First-principles data

SrPt3Sn2 (space group P6/mmm), 119Sn Mössbauer resonance; r2SCAN; isomer shift at Sn nuclei (CaSnO3 or SnO2 standard) 1.52 mm/s; Mössbauer quadrupole splitting of tin 1.14 mm/s; EFG V_zz (Sn) -13.8 ×10²¹ V/m²; electric field gradient asymmetry η at the tin nucleus 0.00
TiIr (space group Cmcm); r2SCAN; optical reflectivity R at 450 nm 55 %; optical reflectivity R at 550 nm 55 %; optical reflectivity R at 633 nm 56 %; optical reflectivity R at 650 nm 56 %
HgAl2Te3Se (space group P1); r2SCAN with spin–orbit coupling; Δ_SO 0.70 eV; hole-band spin splitting 4 meV; spin-splitting coefficient α_VB 0.28 eV Å; CB spin splitting 5 meV; spin-splitting strength α in the conduction band 0.34 eV Å
CsCo2AsBr8 (space group R-3); r2SCAN+U+rVV10 shifted to the HSE06 gap; photon energy hν at the 1 per micron onset of direct absorption 3.29 eV; calculated energy difference ΔE (absorption onset minus band gap) 0.02 eV; photon energy hν at the 10 per micron onset of direct absorption 3.49 eV; direct absorption coefficient at 589 nm 0.00 per μm; photovoltaic efficiency limit of a 0.5 μm film from direct optical transitions 2.3 %